{"formula": "K3AuO2", "sg": "Ibam", "case": "on the lattice of K3AgO2", "xc": "SevenNet-l3i5 (machine-learned potential)", "remark": "without LO-TO splitting", "highest Γ-point phonon frequency [1/cm]": 395}
{"formula": "Br2FLa", "sg": "P63/mmc, no. 194", "case": "uniaxially strained by -0.75% along [11-20]", "xc": "r²SCAN+D3(BJ)", "strain energy per atom [meV/atom]": 0.356, "uniaxial stress (tension positive) [GPa]": -0.566}